We ran r2SCAN+rVV10 on ordered TlI<sub>0.5</sub>Br<sub>1.5</sub> (space group Ibam) and found that its number of electrons in occupied 6s states per Tl atom is 2.0, its barycentre of the filled part of the Tl 6s band referenced to the valence band edge E<sub>v</sub> is -3.57 eV, its number of electrons in occupied 6p states per Tl atom is 0.8, its number of electrons in occupied 5p states per I atom is 4.8, its barycentre of the filled part of the I 5p band referenced to the valence band edge E<sub>v</sub> is -2.17 eV and its number of electrons in occupied 4p states per Br atom is 5.3.
We ran r2SCAN on Fe<sub>4</sub>CaSb<sub>12</sub> (space group Im-3) and found that its net magnetic moment μ is 0.0 μ_B/atom.
We ran r2SCAN on SnNi<sub>2</sub>Mg (space group Fm-3m) and found that its interband contribution to ε<sub>2</sub> at 3 eV is 11 and its interband contribution to ε<sub>2</sub> at 5 eV is 8.6.
When AgPd<sub>3</sub>Ti<sub>2</sub> (space group P4/mmm) is calculated with r2SCAN, the 450 nm reflectance is 41 %, the 550 nm reflectance is 44 %, the 633 nm reflectance is 47 % and the 650 nm reflectance is 49 %.